Computed values

compound & space group & system & theory & θ$_D$^el [K] \\
\hline
Ag4Au5Cu & P2/m & - & PBEsol & 180.9 \\
Ru$_2$Ta$_2$C$_3$ & C2/m, No. 12 & fixed Cr$_2$Ta$_2$C$_3$ cell & PBEsol & 480.7 \\